## Hg2TeSe in I-42d
r2SCAN+rVV10 results
shortest Hg–Se bond length: 2.67 Å
shortest Hg–Te bond length: 2.82 Å